Computed values

* ScRbO2 (P63/mmc): optB88-vdW E_form -2.81 eV/atom
* hexagonal Li3Sb: DFT-PBEsol E_form -0.64 eV/atom